DFT results

crystal & symmetry & system & functional & result \\
\hline
TiCrSb2 & P-3m1 & - & PET-OMat-S (machine-learned potential) & elastic modulus C44 82.63 GPa; ν (Hill average) 0.274; polycrystalline longitudinal sound velocity 4.439 km s⁻¹; transverse wave speed c_T in a polycrystalline solid 2.477 km s⁻¹; Debye temperature from elastic constants 296.3 K \\
MnPtSe4 & - & 2D sheet & LDA & valence band maximum below the vacuum level 5.6 eV \\
rhombohedral Na2TaNbO6 & No. 146 & - & PBE & formation energy from the elements -2.6 eV per atom \\
orthorhombic Ir2PtCu2Al3 & No. 35 & iron on the platinum site, 1-in-4 replacement & r²SCAN & density of states within about 0.4 eV of the Fermi energy 0.375 states/eV per atom; spin polarization near E_F -6.87 %; total spin moment m_s of the cell 3.306 μB; maximum spin magnetic moment on a single atom 3.083 μB \\